{"compound": "otherwise H-terminated Ge(110)", "system": "reaction SiH3Cl(g) → SiH2Cl* + H* (dissociative adsorption) at two bonded surface atoms (bare Ge and bare Ge), 1.36 nm² surface cell", "method": "r2SCAN+rVV10", "d(Si–Ge) at the TS (bond formed) [angstrom]": 2.68, "d(H–Ge) at the TS (bond formed) [angstrom]": 1.66, "TS bond length of the Si–H bond that is cleaved [angstrom]": 1.79, "lower bound on the size of the imaginary frequency along the reaction coordinate at the TS [cm⁻¹]": 134}
{"compound": "otherwise H-covered Si(001)-2×1", "system": "reaction SiH3CH3(g) → SiH3* + CH3* (dissociative adsorption; SiH3 goes to the Ge atom and CH3 to the Si atom) at the two atoms of one dimer (bare Si and bare Ge), 2.36 nm² cell", "method": "r2SCAN+rVV10", "d(Si–Ge) at the TS (bond formed) [angstrom]": 3.12, "d(C–Si) at the TS (bond formed) [angstrom]": 2.14, "TS bond length of the Si–C bond that is cleaved [angstrom]": 2.23, "lower bound on the size of the imaginary frequency along the reaction coordinate at the TS [cm⁻¹]": 291}